Q: What does optB88-vdW give for the NiPtGeSi (010) surface (P21/m, No. 11) (3.5 Å thick film) (remark: doubtful: it includes the strain energy of another functional's geometry)?
A: The surface energy is 1.29 J/m2.

Task: estimate the PBE+D3(BJ) result for a freestanding sheet of alpha-Bi2Se3 (1-layer).
Answer: VBM depth below vacuum 5.96 eV